Au2BrI (Amm2) (-1% biaxial strain in the (010) plane) was studied in PBE+D3(BJ), where its d_max from I to its first coordination shell equals 2.668 Å and its perpendicular strain ε⊥ along the (010) normal equals 0.326 %.
monoclinic GeN₄SiSn (Pm) (biaxially strained by +3% in the (100) plane) was studied in DFT (PBE), where its d_max from Sn to its first coordination shell equals 2.129 Å and its perpendicular strain ε⊥ along the (100) normal equals -2.729 %.
orthorhombic Al₈CaCo₂Mg (Cmmm) (biaxially strained by +1% in the (001) plane) was studied in DFT (PBE), where its d_max from Co to its first coordination shell equals 2.539 Å and its perpendicular strain ε⊥ along the (001) normal equals -1.018 %.
Within PET-OMAD-S (machine-learned potential), trigonal HgMgTe₃Zn (P3m1) is found to have an E_form of -0.43 eV atom⁻¹.